First-principles data

Calculations on the (010) surface of Y2Ni3B6 (Cmmm) (12.9 Å film) with r2SCAN meta-GGA yield an E$_{vac}$ − E$_{F}$ of 3.2 eV. With HSE12s, we obtain for a sheet of Ta2S (remark: doubtful) an E$_{vac}$ − E$_{F}$ of 3.7 eV.